First-principles data

BaAu3Ga4 (P4/mmm) by r²SCAN -> states at the Fermi level per eV per atom of its element (Ba 5d) 0.44, states at the Fermi level per eV per atom of its element (Au 5d) 0.080, states at the Fermi level per eV per atom of its element (Ga 4s) 0.072, states at the Fermi level per eV per atom of its element (Ga 4p) 0.38
CaNi<sub>6</sub>Ge<sub>4</sub> (P-6m2) by r²SCAN -> field gradient Vzz (Ca) -1.17 ×10²¹ V/m², field gradient's asymmetry (Ca) 0.00, quadrupole coupling size (Ca) 1.16 MHz, highest NQR line (Ca) 0.248 MHz
CrRhAl<sub>5</sub> (P4/mmm) by r²SCAN -> electrons per atom (filled shells, Cr 3d) 5.2, band centre from the Fermi level (filled shells, Cr 3d) -2.11 eV, electrons per atom (filled shells, Rh 4d) 8.6, band centre from the Fermi level (filled shells, Rh 4d) -3.56 eV, electrons per atom (filled shells, Al 3p) 2.1, band centre from the Fermi level (filled shells, Al 3p) -3.98 eV
In<sub>4</sub>SnSe<sub>8</sub> (R3m) by r2SCAN with spin–orbit coupling -> valence spin splitting 0.00 meV, conduction spin splitting 0.00 meV
NaPtPuO<sub>6</sub> (P-31c) by r²SCAN -> electron mass (in the ab plane) 4.0 m_e, electron mass (along c) 29 m_e
WC-type NbN (P-6m2) by r²SCAN -> states at the Fermi level 0.083 per eV per atom
SrEu<sub>2</sub>PdO<sub>5</sub> (P4/mbm) by HSE06 -> theoretical least direct gap 2.34 eV
SrSnO<sub>3</sub> (Imma) by r²SCAN -> electrons per atom (filled shells, Sn 5s) 0.6, band centre from the valence band top (filled shells, Sn 5s) -6.54 eV, electrons per atom (filled shells, Sn 5p) 0.9, band centre from the valence band top (filled shells, Sn 5p) -3.66 eV, electrons per atom (filled shells, O 2p) 5.2, band centre from the valence band top (filled shells, O 2p) -1.69 eV
ZnIn4Ga5 (C2) by r²SCAN -> elastic constant (C11) 73.2 GPa, elastic constant (C12) 33.6 GPa, elastic constant (C13) 45.4 GPa, elastic constant (C22) 87.5 GPa, elastic constant (C23) 35.7 GPa, elastic constant (C33) 64.9 GPa
La<sub>2</sub>Pt<sub>4</sub>CuP<sub>3</sub> (P-4m2) by r²SCAN -> interband ε2 (0.5 eV) 57, interband ε2 (0.75 eV) 26, interband ε2 (1 eV) 15, interband ε2 (1.25 eV) 20, interband ε2 (1.5 eV) 13, interband ε2 (2 eV) 16
Ho<sub>5</sub>Tc<sub>2</sub>O<sub>12</sub> (C2/m) by r²SCAN -> electron mass (along b) 14 m_e, electron mass (at 6° from a) 20 m_e, electron mass (at 6° from the normal to the ab plane) 32 m_e
C10H12N2O3 (P21) by r2SCAN+rVV10 -> volume 9.6 Å³/atom